Computed values

## ScPb2TaO6 in Pmm2
PBE results
mean electron mass: 0.35 electron masses

## Hf4S7Se in P3m1, trigonal, biaxial ε∥ = -1.5%, (0001) plane
PBE+D3(BJ) results
mean electron mass: 0.44 electron masses

## Zn3InScO6 in R3m, rhombohedral, uniaxial strain ε = +1% along [11-20]
r2SCAN results
mean electron mass: 0.31 electron masses

## ScNbO4 in P21, on the lattice of AlNbO4
PBEsol results
mean electron mass: 1.85 electron masses

## Mg3PSb in P3m1, trigonal
RPBE results
remark: doubtful
mean electron mass: 0.23 electron masses

## Sc2HfO5 in Cmc21, orthorhombic, uniaxial strain ε = -3.6% along [100]
PBEsol results
remark: doubtful
mean electron mass: 1.64 electron masses

## TaNbO5 in P21/m, monoclinic
PBEsol results
mean electron mass: 0.57 electron masses

## zinc metastannate in R3c, rhombohedral, biaxial ε∥ = +3%, (0001) plane
r2SCAN results
mean electron mass: 0.20 electron masses

## WMo3S8 in P-6m2
optB88-vdW results
mean electron mass: 0.61 electron masses

## BST50 in P4/mmm, tetragonal, biaxial ε∥ = +3%, (001) plane
PBE results
mean electron mass: 0.63 electron masses

## WMoTe4 in P-6m2, hexagonal
LDA results
mean electron mass: 0.46 electron masses

## Cd3Zn5S5Se3 in Cm, +0.8% uniaxial strain along [010]
PBE results
mean electron mass: 0.12 electron masses

## MgFBr in P63/mmc, hexagonal, uniaxial strain ε = +2.4% along [1-100]
r2SCAN results
mean electron mass: 0.39 electron masses

## BaSrHfTiO6 in F-43m
PBE results
mean electron mass: 0.67 electron masses

## Sr3HfSn2O9 in P4/mmm, tetragonal
PBEsol results
mean electron mass: 0.27 electron masses

## InScN2 in P3m1, trigonal
WC results
mean electron mass: 0.20 electron masses